Computed values

- Pb₂CdO₂F₂ (space group C2/m, #12): DFT-HSE06 calculated bandgap energy 3.31 eV